Relaxed structures from a DFT study of Fe at the coincidence interface of Mo(110) with bcc Ta(110)

They can include metastable forms and reference structures, such as a clean host or a free molecule. Learned potentials proposed many of the starting structures, and made any amorphous part.

A slab (FeMo54Ta32, net moment 2.3 μB), relaxed in r2SCAN with the first 17 atoms held:
87
Lattice="8.1857 0 0 -2.7286 7.7175 0 0 0 35.09" pbc="T T F"
Ta 0.708 0.125 13.314
Ta 3.364 1.287 13.292
Ta 6.138 2.074 13.314
Ta 0.764 3.126 13.301
Ta 3.575 4.18 13.314
Ta 6.35 4.964 13.292
Ta 0.819 6.128 13.314
Ta 3.491 6.987 13.344
Mo 4.412 0.63 15.666
Mo 1.676 0.697 15.743
Mo 7.089 0.718 15.71
Mo 3.439 3.192 15.743
Mo 6.141 3.328 15.743
Mo -0.281 5.822 15.743
Mo 2.494 5.797 15.71
Mo 5.173 5.881 15.666
Mo 0.693 3.268 15.888
Ta 4.87 0.215 6.508
Ta 7.596 1.196 6.508
Ta 2.14 2.146 6.512
Ta 4.861 3.118 6.508
Ta -0.603 4.088 6.508
Ta 2.129 5.037 6.511
Ta 4.852 6.017 6.505
Ta -0.598 6.977 6.507
Ta 0.761 0.216 8.708
Ta 3.489 1.193 8.712
Ta 6.221 2.143 8.707
Ta 0.768 3.117 8.717
Ta 3.501 4.091 8.711
Ta 6.233 5.041 8.707
Ta 0.776 6.018 8.709
Ta 3.497 6.976 8.706
Ta 4.849 0.234 11.01
Ta 7.58 1.182 11.013
Ta 2.121 2.161 11.03
Ta 4.866 3.118 11.015
Ta -0.585 4.075 11.019
Ta 2.135 5.059 11.021
Ta 4.872 6.005 11.006
Ta -0.599 6.973 11.014
Mo 2.558 1.947 17.948
Mo 3.43 7.117 17.945
Mo -0.211 1.976 17.964
Mo 5.263 1.971 17.959
Mo 1.608 4.546 17.959
Mo -1.164 4.576 17.957
Mo 4.325 4.552 17.971
Mo -2.039 7.131 17.965
Mo 0.709 7.106 17.964
Mo 1.604 0.68 20.169
Mo 4.337 0.686 20.18
Mo 7.064 0.687 20.184
Mo 0.703 3.255 20.175
Mo 3.429 3.263 20.171
Mo 6.153 3.258 20.178
Mo -0.21 5.832 20.174
Mo 2.518 5.831 20.186
Mo 5.24 5.834 20.185
Mo -0.217 1.975 22.406
Mo 2.522 1.975 22.42
Mo 5.251 1.968 22.413
Mo -1.119 4.543 22.411
Mo 1.601 4.55 22.415
Mo 4.338 4.545 22.411
Mo -2.03 7.116 22.401
Mo 0.704 7.117 22.404
Mo 3.424 7.117 22.41
Mo 1.627 0.713 24.592
Mo 3.405 3.224 24.624
Mo 5.242 5.827 24.614
Mo 4.359 0.663 24.666
Mo 7.094 0.677 24.655
Mo 6.142 3.247 24.656
Mo 0.669 3.272 24.667
Mo 2.51 5.81 24.656
Mo -0.232 5.853 24.654
Mo 2.515 1.962 26.721
Fe -1.957 7.219 26.685
Mo 5.282 1.932 26.796
Mo -0.226 1.972 26.771
Mo 4.3 4.485 26.794
Mo 1.561 4.568 26.791
Mo 0.699 7.105 26.774
Mo -1.179 4.596 26.862
Mo 3.496 7.082 26.866
Mo 5.297 5.938 28.424
